r²SCAN gives Sn diffusion by exchange with a vacancy in Al3Ru2 in I4/mmm (Sn substituting for Ru together with an Ru vacancy as the initial state, whose lowest-energy solute-vacancy complex places Sn on an Al site) a Bader charge of Sn (in the lowest state) of -0.85 e, a magnetic moment of Sn (in the lowest state) of 0 μB, a relaxation volume (in the lowest state) of 9.7 Å³, a shortest Sn-Ru distance (in the lowest state) of 2.60 Å and a shortest Sn-Al distance (in the lowest state) of 2.70 Å.

r²SCAN gives Sn_i migration in Nb4N3 in I4/mmm a Bader charge of Sn (in the lowest state) of -0.55 e, a magnetic moment of Sn (in the lowest state) of 0 μB, a relaxation volume (in the lowest state) of 21.9 Å³, a shortest Sn-Nb distance (in the lowest state) of 2.50 Å and a shortest Sn-N distance (in the lowest state) of 3.04 Å.

r²SCAN gives Sn_i migration in tantalum diboride in P6/mmm a Bader charge of Sn (at the transition state) of 0.43 e, a magnetic moment of Sn (at the transition state) of 0 μB, a relaxation volume (at the transition state) of 34.1 Å³, a shortest Sn-B distance (at the transition state) of 2.31 Å and a shortest Sn-Ta distance (at the transition state) of 2.57 Å.

r²SCAN gives Sn diffusion by exchange with a vacancy in AlSc in Pm-3m (substitutional on the Al site, paired with V_Al) a Bader charge of Sn (at the transition state) of -1.73 e, a magnetic moment of Sn (at the transition state) of 0 μB, a relaxation volume (at the transition state) of 15.3 Å³, a shortest Sn-Sc distance (at the transition state) of 2.95 Å and a shortest Sn-Al distance (at the transition state) of 3.27 Å.

r²SCAN predicts that an additional Sn atom in carbon-doped oxide (SiCOH) with one methyl per Si atom (net charge 0, mean of the cells) (remark: the glass is a bond-switching model) has a Bader charge of Sn (at the transition state of migration) of 0.45 e, a net spin moment (at the transition state of migration) of 0.0 μB, a distance from Sn to its nearest atom (at the transition state of migration) of 1.84 Å and a strain energy of the glass (at the transition state of migration) of 2.01 eV.

r²SCAN gives an Sn atom dissolved interstitially in amorphous HfO2 (charge state q = +4, lowest-energy site per supercell, averaged over supercells) (remark: a learned potential made the glass) a Bader charge of Sn of 2.55 e and a net spin moment of 0.0 μB.

r²SCAN gives Sn migration by the vacancy mechanism in Re in P63/mmc (on Re's site, paired with a vacancy of Re) a Bader charge of Sn (in the lowest state) of 0.29 e, a magnetic moment of Sn (in the lowest state) of 0 μB, a relaxation volume (in the lowest state) of 0.0 Å³ and a shortest Sn-Re distance (in the lowest state) of 2.76 Å.

r²SCAN predicts that substitutional Sn on the Ti site in amorphous TiB2 (averaged over sites) (remark: a learned potential made the glass) has a Bader charge of Sn of 0.61 e, a Bader volume of Sn of 16.3 Å³, a magnetic moment of Sn of 0 μB and a distance from Sn to its nearest atom of 2.35 Å.